Computed values

crystal & symmetry & system & theory & remark & surface formation energy [J/m^2] \\
\hline
I$_2$KTl & R$\bar{3}$m & (11$\bar{2}$0) slab, film 7.4 angstroms in thickness & HSEsol & doubtful: it includes the strain energy of another functional's geometry & 0.18 \\
As$_2$BaO$_8$V & C2/m & (100) slab, film 12.3 angstroms in thickness & HSE06 & doubtful: it includes the strain energy of another functional's geometry & 1.05 \\
CuGaNiRh & F$\bar{4}$3m & (110) slab, film 6.1 angstroms in thickness & PBEsol & - & 1.98 \\
GaGeY & P3m1 & (11$\bar{2}$0) slab, film 4.1 angstroms in thickness & PBEsol & doubtful: the cells may differ in a second way, such as a distortion that only some of them made, so their differences needn't come from the stated change & 1.11 \\
SrRh2As2 & P21/c & (001) surface, 12.6 Å film & MACE-MPA-0 (machine-learned potential) & - & 0.72 \\
BaScSi & P4/nmm & (101) surface, 8.0 Å film & HSE06 & doubtful: it includes the strain energy of another functional's geometry & 0.87 \\
BaFe$_2$H$_6$ & P6/mmm & (10$\bar{1}$1) slab, film 12.3 angstroms in thickness & r²SCAN+rVV10 & doubtful: it includes the strain energy of another functional's geometry & 0.80 \\
HgSSe$_3$Zn$_3$ & Cm & (010) slab, film 8.0 angstroms in thickness & HSE06 & - & 0.29 \\
HfMgO$_6$Y$_2$ & P2$_1$/c & (010) slab, film 5.7 angstroms in thickness & r²SCAN & - & 1.50 \\
AlPd$_2$Sr & R$\bar{3}$m & (11$\bar{2}$0) slab, film 8.7 angstroms in thickness & optPBE-vdW & doubtful: it includes the strain energy of another functional's geometry & 1.03 \\
ordered AlAs$_{0.4}$Sb$_{0.6}$ & Cm & (010) slab, film 6.3 angstroms in thickness & rev-vdW-DF2 & doubtful: it includes the strain energy of another functional's geometry & 0.75 \\
AgAlAuY & F$\bar{4}$3m & (110) slab, film 4.8 angstroms in thickness & optB88-vdW & doubtful: it includes the strain energy of another functional's geometry & 1.30 \\
HfGe$_2$ (hafnium digermanide) & P6$_2$22 & (0001) slab, film 7.0 angstroms in thickness & PBEsol & - & 1.76 \\
Hf2NiZnN & P4/nmm & (100) surface, 6.8 Å film & SevenNet-0 (machine-learned potential) & - & 1.22 \\
Ir2CuAl4 & R-3m & (10-11) surface, 10.8 Å film & MACE-MPA-0 (machine-learned potential) & - & 1.77 \\
HgMg$_2$S$_3$ & Fdd2 & (010) slab, film 12.1 angstroms in thickness & r²SCAN & - & 0.47 \\
MoPt3Cu2 & P4/mmm & (101) surface, 10.7 Å film & SevenNet-0 (machine-learned potential) & - & 1.83 \\
CuPd$_3$Zn & Cmcm & (010) slab, film 8.3 angstroms in thickness & HSE12s & doubtful: it includes the strain energy of another functional's geometry & 1.36 \\
CHf$_6$Sn & R$\bar{3}$ & (11$\bar{2}$0) slab, film 8.5 angstroms in thickness & PBEsol & - & 2.02 \\
F$_6$MoNa & Fm$\bar{3}$m & (001) slab, film 4.2 angstroms in thickness & PBEsol & - & 0.08 \\
Ti4CuBi2 & I4/mcm & (101) surface, 8.7 Å film & PET-MAD-S 1.6 (machine-learned potential) & - & 1.48 \\
AgY$_5$ & P4/mmm & (110) slab, film 7.5 angstroms in thickness & HSEsol & doubtful: it includes the strain energy of another functional's geometry & 0.99 \\
NbCo3 & R-3m & (0001) surface, 8.2 Å film & SevenNet-l3i5 (machine-learned potential) & - & 1.83 \\
FeNi$_2$ & Cmcm & (001) slab, film 7.0 angstroms in thickness & r²SCAN & - & 2.54 \\
CsKSiH6 & F-43m & (110) surface, 11.4 Å film & LDA & doubtful: it includes the strain energy of another functional's geometry & 0.22 \\
Zr2TiC2 & C2/m & (010) surface, 9.3 Å film & LDA & doubtful: it includes the strain energy of another functional's geometry & 2.01 \\
LuZn2 & Imma & (110) surface, 5.5 Å film & r²SCAN & - & 1.59 \\
BaCoLa$_2$ & R3m & (11$\bar{2}$0) slab, film 4.1 angstroms in thickness & vdW-DF-cx & doubtful: it includes the strain energy of another functional's geometry & 0.83 \\
La$_2$Se$_5$Sn & Pbam & (100) slab, film 8.1 angstroms in thickness & HSE06 & doubtful: it includes the strain energy of another functional's geometry & 0.27 \\
AlBInP$_3$ & P3m1 & (11$\bar{2}$0) slab, film 7.4 angstroms in thickness & r²SCAN+D4 & doubtful: it includes the strain energy of another functional's geometry & 0.59 \\
Cs$_2$NaO$_4$V & P2$_1$/m & (010) slab, film 6.1 angstroms in thickness & HSE03+SOC & doubtful: it includes the strain energy of another functional's geometry & 0.24 \\
SrLaAgSe3 & P21/m & (100) surface, 15.3 Å film & PBEsol & - & 0.72 \\